wurtzite zinc monoselenide in #186, +3% [11̄00] uniaxial strain, lateral dimensions fixed; r2SCAN; average nearest-neighbor distance: 2.472 Å; minimum first-shell distance around Se: 2.472 Å; first-shell Se bond distance (max.): 2.495 Å
AlN (aluminium nitride), sheared by +1.12% between the [0001] and [112̄0] axes; r2SCAN; average nearest-neighbor distance: 1.886 Å; minimum first-shell distance around N: 1.886 Å; first-shell N bond distance (max.): 1.900 Å
CdMg3S2Te2 in Pm, +1.5% biaxial strain in the (001) plane, other dimensions held; r2SCAN; average nearest-neighbor distance: 2.567 Å; minimum first-shell distance around Te: 2.747 Å; first-shell Te bond distance (max.): 2.822 Å
Mo₂BP in #194, constrained to the Ta₂BP lattice; r2SCAN; average nearest-neighbor distance: 2.341 Å; average nearest-neighbor distance at the 6-coordinate Mo site: 2.419 Å
ordered Sc₀.₂₅Al₀.₇₅N in #38, -2.4% [010] uniaxial strain, lateral dimensions fixed; r2SCAN; average nearest-neighbor distance: 1.897 Å; minimum first-shell distance around Sc: 2.011 Å; first-shell Sc bond distance (max.): 2.042 Å
NiIn₂ in #140, constrained to the IrIn₂ lattice; PBEsol; average nearest-neighbor distance: 2.743 Å; average nearest-neighbor distance at the 10-coordinate Ni site: 2.766 Å
FeO (iron monoxide) in #36, constrained to the CoO lattice; PBEsol; average nearest-neighbor distance: 2.076 Å; average nearest-neighbor distance at the 4-coordinate Fe site: 2.163 Å
ordered Mg₀.₂₅Cd₀.₇₅S in #156, +3% [0001] uniaxial strain, lateral dimensions fixed; r2SCAN; average nearest-neighbor distance: 2.535 Å; minimum first-shell distance around Mg: 2.492 Å; first-shell Mg bond distance (max.): 2.506 Å
FrCoF6 in R-3, on the lattice of FrRhF6; r2SCAN; average nearest-neighbor distance: 1.933 Å; average nearest-neighbor distance at the 6-coordinate Co site: 1.751 Å
HfZr₂SiO₈ in #111, constrained to the HfZr₂TiO₈ lattice; r2SCAN; average nearest-neighbor distance: 1.911 Å; average nearest-neighbor distance at the 4-coordinate Si site: 1.679 Å
AgGaSe₂O₈ in #12, constrained to the AgInSe₂O₈ lattice; r2SCAN; average nearest-neighbor distance: 1.737 Å; average nearest-neighbor distance at the 6-coordinate Ga site: 2.006 Å
Hf₂S (dihafnium sulfide) in #194, +2.4% (101̄0) biaxial strain, out-of-plane dimension fixed; r2SCAN; average nearest-neighbor distance: 2.667 Å; minimum first-shell distance around Hf: 2.667 Å; first-shell Hf bond distance (max.): 2.682 Å